Calculated properties

- Si(110) surface with all other sites capped by H, band of the antisymmetric deformation of SiH3 bonded to Si (2 modes per cell) at the reacting site before the step SiH3* → SiH* + H2(g) (at two bonded surface atoms (Si-SiH3 and Si-H)), simulation cell of 1.3 nm²: rev-vdW-DF2 harmonic wavenumber (intensity-weighted mean) 905 cm-1